With MACE-MPA-0 (machine-learned potential), we obtain for tetragonal O₈Ta₃Ti (space group P4/mmm, tetragonal) a lowest optical phonon at the zone centre (negative if imaginary) of -200.2 cm⁻¹.

With PET-OMAD-S (machine-learned potential), we obtain for orthorhombic CuPd₃Sn₂ (space group Immm, orthorhombic) a lowest optical phonon at the zone centre (negative if imaginary) of 48.76 cm⁻¹.

With PBEsol, we obtain for cubic CdO₄Sc₂ (space group Fd3̄m, cubic) a lowest optical phonon at the zone centre (negative if imaginary) of 123.0 cm⁻¹, a mean electronic relative permittivity of 4.632, a long-wavelength refractive index (mean over directions) of 2.152 and a birefringence (extraordinary less ordinary index) of 0.000.

With PET-OMat-S (machine-learned potential), we obtain for orthorhombic CoNi₂Sn₆ (space group Immm, orthorhombic) a lowest optical phonon at the zone centre (negative if imaginary) of 63.38 cm⁻¹.